Simulation summary

1. TbMoO4F [P21/c]: r2SCAN (remark: without LO-TO splitting) highest Γ-point phonon frequency 994 1/cm
2. Sr2Ca2P2O [I4/mmm]: r2SCAN (remark: without LO-TO splitting) highest Γ-point phonon frequency 412 1/cm